First-principles data

r²SCAN+rVV10 run on SrTiO3(001) (tetragonal, SrO-terminated), bare before adsorption of 7.4 HBr per nm², 1.21 nm^2 surface supercell (remark: a rebuilt layer, which a real surface needn't reach; from a provisional projection) finished: mean ICOHP of the intact back bonds to Sr, Ti before the modification (surface O bonded to 1 H of the added atoms) = -2.38 eV, mean ICOHP of the intact back bonds to Sr, Ti after the modification (surface O bonded to 1 H of the added atoms) = -1.70 eV